DFT results

Ca3HgTl in Pmc21 / r2SCAN / ΔHf -0.48 eV atom⁻¹
YAlB2O6 in C2/c / r2SCAN / ΔHf -3.13 eV atom⁻¹
NaCu6As3 in P-31m / r2SCAN / ΔHf -0.10 eV atom⁻¹
Cs2MnCrO4 in I-4 / r²SCAN+rVV10 / ΔHf -2.04 eV atom⁻¹
IrOF4 in C2/c / HSE06+D3 / ΔHf -1.13 eV atom⁻¹
KIn3S4 in I422 / r²SCAN+rVV10 / ΔHf -0.86 eV atom⁻¹
LuRu2CP in Cmcm / r2SCAN / ΔHf -0.74 eV atom⁻¹
Na2CdO2 in Pnc2 / r2SCAN / ΔHf -1.34 eV atom⁻¹
PrAl3C3 in P63/mmc / r²SCAN+rVV10 / ΔHf -0.28 eV atom⁻¹
Gd2Y3P4 in P-3m1 / r²SCAN+rVV10 / ΔHf -1.66 eV atom⁻¹
CdPt3S4 in Pmmm / r2SCAN / ΔHf -0.51 eV atom⁻¹
ErYbVO4 in P-421m / r²SCAN+U / ΔHf -3.28 eV atom⁻¹
Os2Ta8V2O7 in Cmmm / PBE / ΔHf -1.50 eV atom⁻¹
FrYS2 in R-3m / r²SCAN+rVV10 / ΔHf -2.13 eV atom⁻¹
Rh9Cu in R-3m / r2SCAN / ΔHf 0.01 eV atom⁻¹
TmMnGe in P4/nmm / r2SCAN / ΔHf -0.70 eV atom⁻¹
Sc2AlC2Cl in R3m / r²SCAN+rVV10 / ΔHf -1.06 eV atom⁻¹
LuAgAu2O4 in P-1 / vdW-DF3-opt2 / ΔHf -1.24 eV atom⁻¹
VB4 in Immm / PBE / ΔHf -0.30 eV atom⁻¹
BaBi2O4 in P63/mmc / r²SCANh / ΔHf -1.68 eV atom⁻¹
Ba2Mg14Al3 in R-3m / PBEsol / ΔHf -0.10 eV atom⁻¹
Mn2ThSiF4 in Cm / r²SCAN+U / ΔHf -2.33 eV atom⁻¹
CeNi4Al in Cmmm / r2SCAN / ΔHf -0.46 eV atom⁻¹
ThRu3B2 in P6/mmm / r2SCAN / ΔHf -0.55 eV atom⁻¹
NaLiBa2H6 in Pmmn / r2SCAN / ΔHf -0.48 eV atom⁻¹
V2CrReB4 in Pmm2 / PBE / ΔHf -0.63 eV atom⁻¹
La4Co3TiO12 in P-1 / r²SCAN+U / ΔHf -2.90 eV atom⁻¹
Mn3VF8 in P-31m / r²SCAN+U / ΔHf -2.93 eV atom⁻¹
RbK3O2 in P-4m2 / r2SCAN / ΔHf -1.13 eV atom⁻¹
MnSbS in P21/c, without spin polarization / PBE / ΔHf -0.29 eV atom⁻¹
Rb2PdH2 in I4/mmm / HSE06 / ΔHf -0.30 eV atom⁻¹
KAu4Sn in Cmmm, without spin polarization / r2SCAN / ΔHf -0.21 eV atom⁻¹